* gaseous MoCpBr, name: bromo(cyclopentadienyl)molybdenum: binary-encounter-Bethe (BEB) theory on G0W0 levels//ωB97X-D3(BJ) (remark: not checked against measurements) total electron-impact ionization cross section at 50 eV 22.3 Å², total electron-impact ionization cross section at 70 eV 22.9 Å², total electron-impact ionization cross section at 100 eV 21.8 Å², total electron-impact ionization cross section at 200 eV 16.9 Å², total electron-impact ionization cross section at 500 eV 9.72 Å², total electron-impact ionization cross section at 1000 eV 5.85 Å²
* gaseous Te(NEtMe)2, name: bis(ethylmethylamido)tellurium: binary-encounter-Bethe (BEB) theory on Hartree-Fock orbitals with an ωB97M-V threshold (remark: not checked against measurements) total electron-impact ionization cross section at 50 eV 24.1 Å², total electron-impact ionization cross section at 70 eV 25.3 Å², total electron-impact ionization cross section at 100 eV 24.5 Å², total electron-impact ionization cross section at 200 eV 19.2 Å², total electron-impact ionization cross section at 500 eV 11.1 Å², total electron-impact ionization cross section at 1000 eV 6.72 Å²
* gaseous TaH4, name: tantalum tetrahydride: binary-encounter-Bethe (BEB) theory on G0W0 levels//ωB97X-D3(BJ) (remark: not checked against measurements) total electron-impact ionization cross section at 50 eV 7.63 Å², total electron-impact ionization cross section at 70 eV 7.64 Å², total electron-impact ionization cross section at 100 eV 7.14 Å², total electron-impact ionization cross section at 200 eV 5.39 Å², total electron-impact ionization cross section at 500 eV 3.06 Å², total electron-impact ionization cross section at 1000 eV 1.83 Å²
* gaseous CrH, name: chromium monohydride: binary-encounter-Bethe (BEB) theory on G0W0 levels//ωB97X-D3(BJ) (remark: not checked against measurements) total electron-impact ionization cross section at 50 eV 5.43 Å², total electron-impact ionization cross section at 70 eV 5.61 Å², total electron-impact ionization cross section at 100 eV 5.49 Å², total electron-impact ionization cross section at 200 eV 4.56 Å², total electron-impact ionization cross section at 500 eV 2.86 Å², total electron-impact ionization cross section at 1000 eV 1.79 Å²
* gaseous Sn(allyl)2, name: bis(allyl)tin: binary-encounter-Bethe (BEB) theory on G0W0 levels//ωB97X-D3(BJ) (remark: not checked against measurements) total electron-impact ionization cross section at 50 eV 20.9 Å², total electron-impact ionization cross section at 70 eV 21.4 Å², total electron-impact ionization cross section at 100 eV 20.2 Å², total electron-impact ionization cross section at 200 eV 15.4 Å², total electron-impact ionization cross section at 500 eV 8.78 Å², total electron-impact ionization cross section at 1000 eV 5.26 Å²
* gaseous MnCp(CO)2(NH3), name: amminedicarbonyl(cyclopentadienyl)manganese: binary-encounter-Bethe (BEB) theory on G0W0 levels//ωB97X-D3(BJ) (remark: not checked against measurements) total electron-impact ionization cross section at 50 eV 24.6 Å², total electron-impact ionization cross section at 70 eV 26.5 Å², total electron-impact ionization cross section at 100 eV 26.4 Å², total electron-impact ionization cross section at 200 eV 21.9 Å², total electron-impact ionization cross section at 500 eV 13.4 Å², total electron-impact ionization cross section at 1000 eV 8.26 Å²
* gaseous Cu(MeCp)2, name: bis(methylcyclopentadienyl)copper: binary-encounter-Bethe (BEB) theory on G0W0 levels//ωB97X-D3(BJ) (remark: not checked against measurements) total electron-impact ionization cross section at 50 eV 31.4 Å², total electron-impact ionization cross section at 70 eV 33.5 Å², total electron-impact ionization cross section at 100 eV 33.0 Å², total electron-impact ionization cross section at 200 eV 27.0 Å², total electron-impact ionization cross section at 500 eV 16.5 Å², total electron-impact ionization cross section at 1000 eV 10.2 Å²